Within PBE+D3, the Be3ZnO4 (0 1 0) surface (Amm2, no. 38) (17.0 Å film) is found to have an IP of 6.5 eV.